DFT results

Within DFT-r2SCAN, RbCdCl2Br (P4/mmm, #123) (+1% uniaxial strain along [001]) is found to have a conduction-band effective mass of 0.24 m₀.